Calculated properties

Within PBEsol, Au substituting for Pd in SrCa2YPd in P2/m (1 in 6) is found to have a density of states within about 0.4 eV of the Fermi energy of 0.918 states/eV per atom.